First-principles data

1. In2GaAlO6 (P-6m2), biaxially strained by -2.25% in the (0001) plane, cell otherwise fixed: DFT-PBEsol effective mass of electrons 0.26 m₀
2. potassium tritelluride (K2Te3) (Pnma): DFT-PBEsol (remark: doubtful: the k-points may have missed a band edge, or a crossing of bands) effective mass of electrons 0.25 m₀
3. Rb2SrBaBr6 (P21/c): DFT-PBE effective mass of electrons 0.38 m₀
4. Cs2PbGeI6 (Fm-3m): DFT-r2SCAN effective mass of electrons 0.15 m₀